DFT results

Compound & Space group & Functional & Result \\
\hline
RuIr2 & Immm & DFT (r2SCAN) & avg. Bader vol. (Ru) 12.7 Å^3; avg. Bader vol. (Ir) 14.6 Å^3 \\
Sc3Au2Sn3 & P-62m & DFT (r2SCAN) & avg. Bader vol. (Sc) 11.7 Å^3; avg. Bader vol. (Au) 26.6 Å^3; avg. Bader vol. (Sn) 27.5 Å^3 \\